Simulation summary

According to DFT (r2SCAN), a (010)-oriented surface of dicopper tin trisulfide (Cu₂SnS₃) (Imm2, #44) (5.7 Å film) has an electron affinity of 4.57 eV.